Task: estimate the LAK on r²SCAN geometries result for an O atom (bonded to 3 In and 1 Zn; 2.76 Å from the defect) at an O vacancy (charge +2; the missing O was bonded to 1 In and 2 Zn; nearest metals In at 2.2 Å, Zn at 2.4 Å, Zn at 2.5 Å, Ga at 2.7 Å and Ga at 2.8 Å) in InGaZnO<sub>4</sub> (amorphous) (remark: such values missed their lab check; a learned potential made the glass).
Answer: quadrupole coupling C_Q of ¹⁷O 2.96 MHz